Relaxed structures from a DFT study of the reaction O-H* + SbCl3 → O-SbCl2* + HCl (first ligand exchange) on hydroxylated α-Al2O3(0001), with 15.3 bridging OH per nm²

They can include metastable forms and reference structures, such as a clean host or a free molecule. Learned potentials proposed many of the starting structures, and made any amorphous part.

A slab (Al49Cl2H20O84Sb), relaxed in r2SCAN+rVV10 with the first 35 atoms held:
156
Lattice="12.5758 0 0 -6.2879 10.891 0 0 0 25" pbc="T T F"
Al 0.001 0 6
Al 8.085 1.556 6
Al 3.594 3.112 6
Al -0.897 4.668 6
Al 7.187 6.224 6
Al 2.696 7.78 6
Al -1.796 9.335 6
O 11.002 0.59 6.137
O 1.299 1.069 6.137
O 3.871 1.453 6.137
O 6.511 2.146 6.137
O 9.383 2.625 6.137
O -0.621 3.009 6.137
O 2.019 3.702 6.137
O 4.892 4.181 6.137
O 7.464 4.565 6.137
O -2.472 5.258 6.137
O 0.401 5.737 6.137
O 2.972 6.121 6.137
O 5.612 6.814 6.137
O -4.091 7.293 6.137
O -1.519 7.677 6.137
O 1.121 8.369 6.137
O 3.994 8.848 6.137
O 6.565 9.233 6.137
O -3.37 9.925 6.137
O -0.498 10.404 6.137
O 2.074 10.789 6.137
Al 5.391 1.038 7.002
Al 0.899 2.594 7.002
Al 8.984 4.149 7.002
Al 4.492 5.705 7.002
Al 0.001 7.261 7.002
Al -4.491 8.817 7.002
Al 3.594 10.373 7.002
Al 2.695 0.519 7.281
Al 10.781 2.075 7.283
Al 6.288 3.632 7.282
Al 1.797 5.185 7.28
Al -2.695 6.742 7.281
Al 5.392 8.3 7.282
Al 0.897 9.856 7.278
O 4.277 0.066 8.275
O 6.792 0.56 8.281
O 9.595 0.931 8.285
O -0.215 1.621 8.283
O 2.299 2.114 8.279
O 5.107 2.488 8.28
O 7.868 3.178 8.281
O 10.384 3.669 8.277
O 0.618 4.045 8.281
O 3.376 4.734 8.281
O 5.889 5.228 8.278
O 8.701 5.6 8.276
O -1.108 6.285 8.282
O 1.399 6.783 8.275
O 4.204 7.155 8.28
O 6.969 7.845 8.279
O -3.092 8.339 8.271
O -0.281 8.712 8.276
O 2.476 9.405 8.278
O 4.99 9.895 8.28
O -4.776 10.268 8.277
Al 2.692 7.783 9.125
Al -1.797 9.335 9.141
Al 0.003 -0.001 9.158
Al 8.084 1.56 9.154
Al 3.593 3.112 9.153
Al -0.894 4.661 9.153
Al 7.187 6.222 9.154
Al 5.392 1.042 9.609
Al 0.903 2.591 9.617
Al 8.983 4.151 9.611
Al 4.49 5.702 9.615
Al -0.001 7.258 9.612
Al -4.496 8.817 9.609
Al 3.592 10.379 9.615
O -1.527 7.893 10.445
O 8.358 0.114 10.489
O 11.185 0.478 10.474
O 1.115 0.962 10.472
O 3.876 1.662 10.467
O 6.695 2.039 10.479
O 9.206 2.516 10.461
O -0.613 3.235 10.468
O 2.21 3.578 10.474
O 4.702 4.073 10.462
O 7.467 4.799 10.457
O -2.278 5.141 10.46
O 0.232 5.642 10.485
O 2.949 6.326 10.471
O 5.794 6.709 10.465
O 8.307 7.187 10.457
O 1.312 8.262 10.46
O 3.805 8.741 10.458
O 6.563 9.46 10.461
O -3.189 9.81 10.459
O -0.688 10.301 10.459
Al 2.697 0.511 11.393
Al 10.79 2.074 11.398
Al 6.294 3.672 11.408
Al 1.8 5.157 11.414
Al -2.687 6.73 11.385
Al 5.403 8.304 11.401
Al 0.885 9.852 11.383
Al 12.553 0.014 11.738
Al 8.079 1.596 11.721
Al 3.62 3.102 11.722
Al -0.916 4.688 11.725
Al 7.195 6.263 11.729
Al 2.7 7.776 11.652
Al -1.835 9.32 11.701
O -0.275 8.902 12.519
O 6.898 0.488 12.621
O 9.598 1.098 12.581
O -0.421 1.538 12.633
O 2.484 1.989 12.622
O 5.146 2.79 12.641
O 7.677 3.119 12.607
O -2.039 3.554 12.606
O 0.615 4.259 12.6
O 3.203 4.65 12.579
O 6.022 5.178 12.565
O 8.724 5.754 12.556
O -1.321 6.21 12.616
H 4.457 6.409 12.617
O 4.22 7.356 12.601
O 6.789 7.787 12.607
O -2.945 8.203 12.6
H 7.535 8.408 12.635
O 5.118 9.773 12.595
O -4.764 10.435 12.567
O -2.232 10.826 12.636
H 4.892 0.414 12.656
H 0.332 2.151 12.677
H 8.421 3.742 12.654
H -0.579 6.832 12.656
O 2.288 9.284 12.661
H 3.051 9.894 12.7
O 1.622 6.741 12.75
H 5.574 1.975 12.914
H 5.417 9.422 13.438
H 7.222 0.203 13.481
H 9.76 1.374 13.483
H 2.862 1.709 13.46
H -1.666 3.298 13.453
H 2.905 4.503 13.484
H 0.714 4.557 13.511
H 6.179 4.848 13.451
H 8.899 5.973 13.471
H -2.579 7.947 13.451
H -0.17 8.975 13.473
H -4.599 10.653 13.484
Sb 2.254 7.285 14.503
Cl 0.14 8.089 15.43
Cl 1.89 5.045 15.47

A slab (Al49Cl2H20O84Sb), relaxed in r2SCAN+rVV10 with the first 35 atoms held:
156
Lattice="12.5758 0 0 -6.2879 10.891 0 0 0 25" pbc="T T F"
Al 0.001 0 6
Al 8.085 1.556 6
Al 3.594 3.112 6
Al -0.897 4.668 6
Al 7.187 6.224 6
Al 2.696 7.78 6
Al -1.796 9.335 6
O 11.002 0.59 6.137
O 1.299 1.069 6.137
O 3.871 1.453 6.137
O 6.511 2.146 6.137
O 9.383 2.625 6.137
O -0.621 3.009 6.137
O 2.019 3.702 6.137
O 4.892 4.181 6.137
O 7.464 4.565 6.137
O -2.472 5.258 6.137
O 0.401 5.737 6.137
O 2.972 6.121 6.137
O 5.612 6.814 6.137
O -4.091 7.293 6.137
O -1.519 7.677 6.137
O 1.121 8.369 6.137
O 3.994 8.848 6.137
O 6.565 9.233 6.137
O -3.37 9.925 6.137
O -0.498 10.404 6.137
O 2.074 10.789 6.137
Al 5.391 1.038 7.002
Al 0.899 2.594 7.002
Al 8.984 4.149 7.002
Al 4.492 5.705 7.002
Al 0.001 7.261 7.002
Al -4.491 8.817 7.002
Al 3.594 10.373 7.002
Al 2.696 0.518 7.281
Al 10.78 2.075 7.282
Al 6.289 3.629 7.282
Al 1.796 5.186 7.281
Al -2.693 6.743 7.281
Al 5.39 8.301 7.281
Al 0.898 9.855 7.28
O 4.277 0.063 8.281
O 6.789 0.56 8.278
O 9.597 0.935 8.279
O -0.214 1.622 8.278
O 2.298 2.115 8.277
O 5.106 2.49 8.282
O 7.865 3.18 8.285
O 10.378 3.671 8.274
O 0.618 4.046 8.28
O 3.378 4.733 8.285
O 5.888 5.227 8.283
O 8.696 5.6 8.279
O -1.111 6.286 8.279
O 1.404 6.78 8.277
O 4.204 7.153 8.282
O 6.967 7.845 8.279
O -3.092 8.338 8.274
O -0.28 8.71 8.277
O 2.478 9.404 8.276
O 4.992 9.896 8.276
O -4.773 10.268 8.277
Al 3.592 3.107 9.149
Al -0.899 4.663 9.149
Al 7.186 6.226 9.145
Al 2.692 7.787 9.14
Al 0.002 0.002 9.153
Al 8.086 1.554 9.158
Al -1.792 9.329 9.154
Al 5.39 1.028 9.613
Al 0.894 2.594 9.614
Al 8.978 4.15 9.614
Al 4.487 5.706 9.609
Al 0.001 7.259 9.613
Al -4.488 8.821 9.608
Al 3.593 10.382 9.613
O -0.631 3.233 10.448
O 3.813 8.738 10.448
O 8.361 0.123 10.465
O 11.188 0.486 10.463
O 1.118 0.965 10.467
O 3.866 1.666 10.462
O 6.692 2.033 10.468
O 9.189 2.525 10.472
O 2.211 3.586 10.471
O 4.697 4.078 10.482
O 7.45 4.796 10.474
O -2.288 5.147 10.461
O 0.225 5.638 10.473
O 2.97 6.324 10.492
O 5.785 6.711 10.478
O 8.303 7.185 10.455
O -1.522 7.894 10.453
O 1.32 8.244 10.46
O 6.57 9.468 10.452
O -3.18 9.804 10.465
O -0.676 10.291 10.465
Al 2.699 0.492 11.394
Al 10.778 2.08 11.396
Al 6.284 3.626 11.373
Al 1.795 5.173 11.405
Al -2.686 6.739 11.388
Al 5.401 8.343 11.382
Al 0.914 9.845 11.396
Al -0.015 0.038 11.731
Al 8.058 1.581 11.738
Al 3.555 3.078 11.718
Al -0.914 4.687 11.719
Al 7.182 6.268 11.707
Al 2.702 7.781 11.694
Al -1.799 9.342 11.728
O 0.637 4.208 12.519
O -0.253 8.865 12.539
O 6.941 0.438 12.612
H 4.84 0.568 12.649
O 9.601 1.119 12.571
O -0.422 1.556 12.623
O 2.435 1.974 12.609
H 0.325 2.177 12.645
O 5.117 2.671 12.553
O 7.633 3.127 12.621
O -2.045 3.568 12.602
H 4.066 5.026 12.618
O 5.97 5.187 12.617
O 8.694 5.764 12.568
O -1.324 6.205 12.617
O 4.242 7.429 12.641
O 6.777 7.785 12.599
O -2.934 8.216 12.605
H 7.522 8.408 12.642
O 2.304 9.3 12.598
O 5.124 9.81 12.574
H 3.062 9.908 12.64
O -4.766 10.421 12.562
O -2.214 10.863 12.622
H 8.391 3.736 12.651
O 3.192 4.61 12.677
O 1.622 6.667 12.717
H -0.59 6.839 12.654
H 4.72 6.598 12.767
H 5.372 9.461 13.433
H 7.272 0.137 13.463
H 9.786 1.321 13.488
H 2.776 1.718 13.469
H 5.327 2.777 13.48
H -1.692 3.316 13.459
H 0.749 4.315 13.472
H 6.329 4.903 13.463
H 8.878 6.01 13.474
H -2.567 7.951 13.452
H -0.033 8.927 13.474
H -4.595 10.634 13.479
Sb 2.36 6.545 14.511
Cl 0.952 4.813 15.484
Cl 0.93 8.261 15.462

A slab (Al49Cl2H20O84Sb), relaxed in r2SCAN+rVV10 with the first 35 atoms held:
156
Lattice="12.5758 0 0 -6.2879 10.891 0 0 0 25" pbc="T T F"
Al 0.001 0 6
Al 8.085 1.556 6
Al 3.594 3.112 6
Al -0.897 4.668 6
Al 7.187 6.224 6
Al 2.696 7.78 6
Al -1.796 9.335 6
O 11.002 0.59 6.137
O 1.299 1.069 6.137
O 3.871 1.453 6.137
O 6.511 2.146 6.137
O 9.383 2.625 6.137
O -0.621 3.009 6.137
O 2.019 3.702 6.137
O 4.892 4.181 6.137
O 7.464 4.565 6.137
O -2.472 5.258 6.137
O 0.401 5.737 6.137
O 2.972 6.121 6.137
O 5.612 6.814 6.137
O -4.091 7.293 6.137
O -1.519 7.677 6.137
O 1.121 8.369 6.137
O 3.994 8.848 6.137
O 6.565 9.233 6.137
O -3.37 9.925 6.137
O -0.498 10.404 6.137
O 2.074 10.788 6.137
Al 5.39 1.038 7.002
Al 0.899 2.594 7.002
Al 8.984 4.149 7.002
Al 4.492 5.705 7.002
Al 0.001 7.261 7.002
Al -4.49 8.817 7.002
Al 3.594 10.373 7.002
Al 2.696 0.521 7.283
Al 10.78 2.075 7.28
Al 6.288 3.63 7.282
Al 1.798 5.185 7.281
Al -2.695 6.741 7.279
Al 5.391 8.3 7.28
Al 0.899 9.856 7.28
O 4.28 0.065 8.285
O 6.789 0.557 8.28
O 9.597 0.932 8.278
O -0.214 1.623 8.279
O 2.297 2.119 8.283
O 5.106 2.489 8.283
O 7.865 3.176 8.281
O 10.377 3.67 8.271
O 0.616 4.049 8.283
O 3.375 4.731 8.284
O 5.886 5.225 8.277
O 8.695 5.6 8.273
O -1.115 6.29 8.28
O 1.398 6.782 8.28
O 4.203 7.152 8.278
O 6.97 7.848 8.276
O -3.087 8.339 8.277
O -0.28 8.711 8.284
O 2.477 9.399 8.28
O 4.995 9.897 8.276
O -4.77 10.271 8.277
Al -0.906 4.662 9.145
Al 7.184 6.223 9.143
Al 2.694 7.779 9.141
Al 0.007 0.005 9.156
Al 8.085 1.553 9.155
Al 3.597 3.106 9.164
Al -1.793 9.335 9.151
Al 5.388 1.036 9.622
Al 0.894 2.597 9.62
Al 8.968 4.145 9.611
Al 4.486 5.7 9.608
Al -0.001 7.262 9.606
Al -4.485 8.826 9.606
Al 3.6 10.379 9.608
O -0.638 3.236 10.447
O 8.301 7.186 10.445
O 3.824 8.737 10.446
O 8.369 0.117 10.462
O 11.19 0.48 10.467
O 1.117 0.971 10.472
O 3.868 1.677 10.47
O 6.692 2.03 10.472
O 9.192 2.518 10.463
O 2.207 3.597 10.485
O 4.691 4.082 10.479
O 7.45 4.79 10.46
O -2.298 5.149 10.454
O 0.203 5.648 10.475
O 2.958 6.324 10.475
O 5.797 6.709 10.454
O -1.514 7.896 10.474
O 1.314 8.241 10.484
O 6.578 9.47 10.452
O -3.174 9.816 10.464
O -0.664 10.286 10.481
Al 2.704 0.52 11.407
Al 10.775 2.075 11.391
Al 6.278 3.632 11.407
Al 1.762 5.168 11.387
Al -2.718 6.738 11.376
Al 5.43 8.326 11.377
Al 0.939 9.843 11.383
Al 12.557 0.029 11.737
Al 8.056 1.582 11.729
Al -0.95 4.692 11.713
Al 7.181 6.249 11.71
Al 2.763 7.783 11.694
Al -1.803 9.35 11.716
Al 3.576 3.144 11.752
H 4.659 6.417 12.429
O 0.58 4.243 12.527
O 6.954 0.407 12.612
O 9.597 1.104 12.57
O -0.431 1.551 12.624
O 2.449 2.001 12.615
O 5.113 2.669 12.57
O 7.644 3.105 12.619
O 10.511 3.56 12.6
O 6.002 5.164 12.573
O 8.696 5.759 12.55
O -1.386 6.201 12.632
O 4.291 7.311 12.567
O 6.801 7.783 12.587
O -2.956 8.234 12.58
H 7.558 8.391 12.616
O -0.256 8.813 12.621
O 2.311 9.283 12.607
O 5.128 9.774 12.579
O -4.764 10.444 12.57
O -2.197 10.86 12.631
H 4.819 0.612 12.668
H 0.322 2.165 12.654
H 8.394 3.721 12.662
O 3.126 4.664 12.683
O 1.678 6.67 12.716
H -0.771 6.94 12.672
H 3.058 9.904 12.666
H 0.91 7.213 12.943
H -1.694 3.309 13.45
H 5.402 9.426 13.431
H 7.349 0.175 13.457
H 9.774 1.351 13.477
H 2.769 1.775 13.492
H 5.244 2.912 13.495
H 0.707 4.326 13.48
H 6.202 4.919 13.484
H 8.879 5.947 13.47
H -2.687 7.987 13.466
H -0.172 9.233 13.481
H -4.605 10.668 13.487
Sb 3.161 5.623 14.371
Cl 4.826 4.045 15.375
Cl 1.309 4.45 15.479

A slab (Al49Cl2H20O84Sb), relaxed in r2SCAN+rVV10 with the first 35 atoms held:
156
Lattice="12.5758 0 0 -6.2879 10.891 0 0 0 25" pbc="T T F"
Al 0.001 0 6
Al 8.085 1.556 6
Al 3.594 3.112 6
Al -0.897 4.668 6
Al 7.187 6.224 6
Al 2.696 7.78 6
Al -1.796 9.335 6
O 11.002 0.59 6.137
O 1.299 1.069 6.137
O 3.871 1.453 6.137
O 6.511 2.146 6.137
O 9.383 2.625 6.137
O -0.621 3.009 6.137
O 2.019 3.702 6.137
O 4.892 4.181 6.137
O 7.464 4.565 6.137
O -2.472 5.258 6.137
O 0.401 5.737 6.137
O 2.972 6.121 6.137
O 5.612 6.814 6.137
O -4.091 7.293 6.137
O -1.519 7.677 6.137
O 1.121 8.369 6.137
O 3.994 8.848 6.137
O 6.565 9.233 6.137
O -3.37 9.925 6.137
O -0.498 10.404 6.137
O 2.074 10.788 6.137
Al 5.39 1.038 7.002
Al 0.899 2.594 7.002
Al 8.984 4.149 7.002
Al 4.492 5.705 7.002
Al 0.001 7.261 7.002
Al -4.49 8.817 7.002
Al 3.594 10.373 7.002
Al 2.696 0.518 7.281
Al 10.78 2.075 7.282
Al 6.289 3.629 7.281
Al 1.797 5.187 7.281
Al -2.693 6.743 7.281
Al 5.39 8.301 7.28
Al 0.898 9.855 7.28
O 4.278 0.063 8.281
O 6.789 0.56 8.278
O 9.597 0.935 8.279
O -0.214 1.622 8.278
O 2.298 2.116 8.277
O 5.106 2.491 8.282
O 7.866 3.18 8.285
O 10.379 3.671 8.275
O 0.618 4.046 8.28
O 3.378 4.734 8.285
O 5.888 5.227 8.283
O 8.696 5.6 8.279
O -1.111 6.286 8.279
O 1.405 6.78 8.277
O 4.204 7.153 8.283
O 6.968 7.845 8.28
O -3.092 8.338 8.275
O -0.28 8.71 8.278
O 2.478 9.404 8.276
O 4.992 9.896 8.276
O -4.773 10.269 8.277
Al 3.593 3.108 9.149
Al -0.899 4.663 9.15
Al 7.186 6.227 9.146
Al 2.693 7.787 9.14
Al 0.002 0.002 9.153
Al 8.086 1.554 9.158
Al -1.792 9.329 9.154
Al 5.39 1.028 9.613
Al 0.894 2.593 9.614
Al 8.979 4.151 9.614
Al 4.488 5.706 9.609
Al 0.002 7.259 9.613
Al -4.488 8.822 9.608
Al 3.592 10.382 9.613
O -0.631 3.233 10.448
O 3.812 8.738 10.449
O 8.361 0.123 10.465
O 11.189 0.486 10.464
O 1.118 0.965 10.467
O 3.866 1.666 10.462
O 6.692 2.032 10.468
O 9.189 2.525 10.472
O 2.211 3.586 10.472
O 4.697 4.078 10.481
O 7.45 4.796 10.473
O -2.288 5.147 10.462
O 0.226 5.638 10.473
O 2.971 6.324 10.492
O 5.786 6.711 10.477
O 8.303 7.186 10.455
O -1.521 7.894 10.453
O 1.32 8.244 10.461
O 6.57 9.468 10.452
O -3.18 9.805 10.465
O -0.676 10.291 10.465
Al 2.699 0.493 11.393
Al 10.778 2.08 11.396
Al 6.284 3.626 11.372
Al 1.796 5.174 11.405
Al -2.686 6.739 11.387
Al 5.402 8.344 11.382
Al 0.914 9.845 11.397
Al -0.015 0.038 11.732
Al 8.058 1.582 11.738
Al 3.554 3.078 11.718
Al -0.914 4.687 11.719
Al 7.182 6.269 11.707
Al 2.703 7.781 11.696
Al -1.799 9.342 11.729
O 0.637 4.208 12.519
O -0.252 8.865 12.539
O 6.94 0.439 12.611
H 4.841 0.569 12.649
O 9.601 1.119 12.571
O -0.421 1.556 12.624
O 2.435 1.973 12.61
H 0.326 2.176 12.646
O 5.116 2.672 12.553
O 7.634 3.127 12.621
O -2.045 3.568 12.603
H 4.067 5.025 12.619
O 5.97 5.186 12.616
O 8.694 5.764 12.568
O -1.323 6.205 12.617
O 4.243 7.429 12.64
O 6.777 7.785 12.599
O -2.934 8.216 12.605
H 7.522 8.408 12.643
O 2.303 9.3 12.598
O 5.125 9.81 12.574
H 3.06 9.909 12.641
O -4.766 10.421 12.562
O -2.213 10.864 12.623
H 8.391 3.737 12.651
O 3.192 4.611 12.677
O 1.621 6.668 12.717
H -0.59 6.84 12.654
H 4.72 6.598 12.766
H 5.371 9.46 13.432
H 7.268 0.14 13.464
H 9.786 1.321 13.488
H 2.782 1.712 13.466
H 5.325 2.78 13.48
H -1.692 3.316 13.46
H 0.75 4.313 13.472
H 6.327 4.903 13.464
H 8.877 6.013 13.474
H -2.566 7.95 13.452
H -0.031 8.923 13.474
H -4.596 10.636 13.479
Sb 2.351 6.552 14.515
Cl 0.956 4.81 15.485
Cl 0.906 8.258 15.463

A slab (Al49Cl2H20O84Sb), relaxed in r2SCAN+rVV10 with the first 35 atoms held:
156
Lattice="12.5758 0 0 -6.2879 10.891 0 0 0 25" pbc="T T F"
Al 0.001 0 6
Al 8.085 1.556 6
Al 3.594 3.112 6
Al -0.897 4.668 6
Al 7.187 6.224 6
Al 2.696 7.78 6
Al -1.796 9.335 6
O 11.002 0.59 6.137
O 1.299 1.069 6.137
O 3.871 1.453 6.137
O 6.511 2.146 6.137
O 9.383 2.625 6.137
O -0.621 3.009 6.137
O 2.019 3.702 6.137
O 4.892 4.181 6.137
O 7.464 4.565 6.137
O -2.472 5.258 6.137
O 0.401 5.737 6.137
O 2.972 6.121 6.137
O 5.612 6.814 6.137
O -4.091 7.293 6.137
O -1.519 7.677 6.137
O 1.121 8.369 6.137
O 3.994 8.848 6.137
O 6.565 9.233 6.137
O -3.37 9.925 6.137
O -0.498 10.404 6.137
O 2.074 10.788 6.137
Al 5.39 1.038 7.002
Al 0.899 2.594 7.002
Al 8.984 4.149 7.002
Al 4.492 5.705 7.002
Al 0.001 7.261 7.002
Al -4.49 8.817 7.002
Al 3.594 10.373 7.002
Al 2.696 0.518 7.282
Al 10.779 2.075 7.281
Al 6.291 3.63 7.281
Al 1.796 5.188 7.28
Al -2.695 6.742 7.28
Al 5.391 8.299 7.281
Al 0.899 9.855 7.282
O 4.276 0.065 8.282
O 6.788 0.557 8.278
O 9.597 0.931 8.279
O -0.213 1.621 8.277
O 2.298 2.12 8.283
O 5.106 2.489 8.279
O 7.866 3.176 8.281
O 10.378 3.67 8.271
O 0.619 4.047 8.281
O 3.377 4.736 8.282
O 5.888 5.226 8.28
O 8.697 5.599 8.276
O -1.116 6.289 8.274
O 1.403 6.783 8.281
O 4.206 7.156 8.28
O 6.97 7.844 8.279
O -3.092 8.338 8.277
O -0.283 8.711 8.281
O 2.479 9.399 8.285
O 4.992 9.892 8.28
O -4.773 10.269 8.276
Al 0.004 0.001 9.148
Al 3.6 3.112 9.145
Al -0.906 4.664 9.144
Al 8.085 1.553 9.156
Al 7.191 6.221 9.151
Al 2.698 7.781 9.154
Al -1.798 9.333 9.156
Al 5.391 1.029 9.614
Al 0.898 2.599 9.617
Al 8.974 4.147 9.616
Al 4.495 5.702 9.603
Al -0.012 7.269 9.607
Al -4.487 8.813 9.61
Al 3.59 10.375 9.616
O -0.633 3.231 10.44
O 0.208 5.643 10.448
O 8.358 0.115 10.467
O 11.188 0.476 10.467
O 1.119 0.97 10.467
O 3.863 1.665 10.462
O 6.691 2.028 10.465
O 9.196 2.515 10.463
O 2.223 3.607 10.485
O 4.696 4.069 10.472
O 7.449 4.786 10.461
O -2.291 5.143 10.461
O 2.986 6.341 10.481
O 5.786 6.711 10.46
O 8.297 7.18 10.462
O -1.527 7.897 10.462
O 1.305 8.244 10.48
O 3.809 8.742 10.479
O 6.571 9.464 10.454
O -3.187 9.809 10.469
O -0.683 10.291 10.467
Al 2.696 0.501 11.403
Al 10.779 2.075 11.393
Al 6.295 3.611 11.407
Al 1.764 5.213 11.352
Al -2.695 6.732 11.4
Al 5.414 8.308 11.356
Al 0.897 9.853 11.4
Al -0.018 0.034 11.719
Al 8.065 1.575 11.73
Al 3.582 3.073 11.706
Al -0.916 4.679 11.712
Al 7.161 6.235 11.722
Al 2.65 7.784 11.734
Al -1.815 9.344 11.73
O 0.653 4.197 12.483
H 4.286 5.062 12.505
O 5.97 5.13 12.539
O 6.928 0.442 12.595
O 9.606 1.092 12.567
O -0.423 1.547 12.618
O 2.445 2.011 12.618
H 0.324 2.169 12.648
O 5.109 2.659 12.58
O 7.657 3.098 12.614
O -2.038 3.556 12.601
O 8.693 5.757 12.563
O -1.318 6.194 12.617
O 6.766 7.765 12.603
O -2.951 8.216 12.602
H 7.533 8.362 12.633
O -0.271 8.857 12.568
O 2.265 9.312 12.635
O 5.17 9.775 12.626
O -4.772 10.441 12.573
O -2.221 10.867 12.624
H 4.813 0.598 12.671
H 8.393 3.729 12.664
O 3.357 4.708 12.672
O 1.69 6.563 12.706
H -0.575 6.816 12.678
O 4.212 7.393 12.674
H 2.996 9.952 12.658
H 0.728 4.313 13.441
H 4.348 8.035 13.377
H 5.657 9.514 13.415
H 7.241 0.211 13.472
H 9.778 1.33 13.478
H 2.785 1.781 13.486
H 5.217 2.948 13.496
H -1.69 3.308 13.461
H 6.047 4.961 13.494
H 8.84 5.933 13.492
H -2.615 7.947 13.46
H -0.099 9.08 13.483
H -4.6 10.691 13.48
Sb 2.861 5.988 14.293
Cl 4.873 4.537 15.312
Cl 1.29 4.45 15.377
